DFT results

r2SCAN+U+rVV10 predicts that AgCoF<sub>5</sub> (C2/c) has a formation energy of -1.76 eV/atom. diffusion Monte Carlo on cohesion (with LDA's fixed nodes) gives AlPSe4 (I-4) a DMC cohesive energy of 3.37 eV/atom. r²SCAN predicts that Cr<sub>6</sub>B (P4/mmm) has a formation energy of 0.12 eV/atom. r²SCAN predicts that BaSr2O3 (P-3m1) has a magnetic moment per atom of 0.00 Bohr magnetons per atom. r²SCAN gives Nb6Mn6BeSi3As2 (P21/m) a mass per unit volume of 7.36 g/cc, an energy relative to competing phases of 1 meV per atom, an E<sub>coh</sub> of 5.05 eV/atom and a D(E<sub>F</sub>) of 0.35 per eV per atom. r²SCAN predicts that InNbWN4 (P3m1) has a maximum local magnetic moment of 0.08 μB, a net magnetization of 0.01 T, an absolute spin polarisation at the Fermi level of 56 % and a FM stabilisation energy against the most favourable competing order of 6 meV per magnetic atom. the learned potential PET-OMATPES, at its own relaxed structure and not DFT's predicts that ScVWO<sub>7</sub> (Cm) has a mean atomic volume of the MLFF-optimized structure of 13.14 Å^3/atom, a formation energy from a machine learning potential at its own optimized geometries of -2.592 eV/atom and a formation energy with respect to competing phases, with relaxations and energies from the same ML interatomic potential of 157 meV per atom. r2SCAN+Gutzwiller predicts that TiCd<sub>2</sub> (P6/mmm) has a Gutzwiller mass enhancement m*/m of 1.12, a Sommerfeld coefficient γ per formula unit in the Gutzwiller approximation of 8.1 mJ/(mol K²) and an RMS local magnetic moment along one axis on the most magnetic site (Gutzwiller approximation) of 1.67 μB. HSE06 gives lithium hexafluoroantimonate (R-3) a theoretical minimum direct energy gap of 7.77 eV. r²SCAN predicts that Ge<sub>2</sub>RuO<sub>6</sub> (P-31m) has a mass per unit volume of 6.52 g/cc, an energy relative to competing phases of 112 meV per atom and an E<sub>coh</sub> of 4.95 eV/atom. r2SCAN+rVV10 gives NiSnSb<sub>2</sub>S<sub>6</sub> (P-31m) a maximum local magnetic moment of 1.28 μB, a net magnetization of 0.00 T, an absolute spin polarisation at the Fermi level of 0.00 % and a FM stabilisation energy against the most favourable competing order of -73 meV per magnetic atom. r2SCAN0 gives beryllium fluoride (I4<sub>1</sub>/a) a theoretical minimum direct energy gap of 11.69 eV, a mass per unit volume of 1.56 g/cc and an energy relative to competing phases of 14 meV per atom. Experiment gives BeF2 (amorphous) a density of 1.986 g/cm³ (298 K).